Calculated properties

individual Pd atom on the (211) surface of Mo; transition-state theory on PBEsol with r²SCAN+rVV10's prefactor (remark: the same calculation in r2SCAN+rVV10 missed its lab check on barriers); jump rate per path in the next-easiest direction after the easiest at 25 °C 6.4e-11 s⁻¹; jump rate per path in the next-easiest direction after the easiest at 100 °C 2e-06 s⁻¹; jump rate per path in the next-easiest direction after the easiest at 250 °C 0.27 s⁻¹; jump rate per path in the next-easiest direction after the easiest at 400 °C 190 s⁻¹
individual Na atom on the (110) surface of Rh; transition-state theory on r²SCAN+rVV10 with PBEsol's prefactor (remark: this method missed its lab check on barriers; the slab's magnetism may be an artefact); jump rate per path in the next-easiest direction after the easiest at 25 °C 200000 s⁻¹; jump rate per path in the next-easiest direction after the easiest at 100 °C 5.4e+06 s⁻¹; jump rate per path in the next-easiest direction after the easiest at 250 °C 2.4e+08 s⁻¹; jump rate per path in the next-easiest direction after the easiest at 400 °C 1.9e+09 s⁻¹